Computed values

crystal	symmetry	case	theory	remark	result
Ga2STe2	Imm2, No. 44	-1.5% (100) biaxial strain	hybrid DFT (HSE06)	doubtful: two programs disagree under PBEsol	minimum first-shell distance around Ga 2.220 angstrom; distance from gallium to the furthest atom in its first coordination sphere 2.220 angstrom
AgGaSe2O8	C2/m, No. 12	-	hybrid DFT (HSE06)	-	minimum first-shell distance around Ga 1.935 angstrom; distance from gallium to the furthest atom in its first coordination sphere 1.994 angstrom
MgGa2SSe3	P1, No. 1	-	hybrid DFT (HSE06)	doubtful: two programs disagree under PBEsol	minimum first-shell distance around Ga 2.296 angstrom